Simulation summary

Task: estimate the r²SCAN shifted to the HSE06 gap result for HgFrF4 (C2/c).
Answer: calculated blueshift of the absorption onset from the bandgap 0.02 eV, photon energy at which the direct absorption coefficient reaches 10 μm⁻¹ 2.28 eV, coefficient of direct absorption for 589 nm light 0.00 per μm and ideal PCE at 0.5 μm absorber thickness (direct transitions only) 11.6 %

Q: What does r2SCAN give for Ag3SeF2 (Immm)?
A: The ħω_p is 3.20 eV, the rms band velocity at the Fermi level is 5.26 ×10⁵ m/s, the product of electrical resistivity ρ and carrier mean free path λ is 26.9 ×10⁻¹⁶ Ω m², the ħω_p,min is 0.84 eV, the maximum plasma frequency is 5.38 eV and the figure of merit ρλ along the optimal transport axis is 9.81 ×10⁻¹⁶ Ω m².

Task: estimate the r2SCAN result for AlGa6 (P4/nbm).
Answer: PDOS(EF) of gallium 4s orbitals per eV per atom of Ga 0.089, PDOS(EF) of gallium 4p orbitals per eV per atom of Ga 0.31 and PDOS(EF) of aluminum 3p orbitals per eV per atom of Al 0.27

Q: What does r²SCAN+rVV10 shifted to the HSE06 gap give for TcCs2I5Br (I4mm)?
A: The calculated blueshift of the absorption onset from the bandgap is 0.27 eV, the photon energy at which the direct absorption coefficient reaches 10 μm⁻¹ is 2.33 eV, the coefficient of direct absorption for 589 nm light is 0.94 per μm and the ideal PCE at 0.5 μm absorber thickness (direct transitions only) is 19.1 %.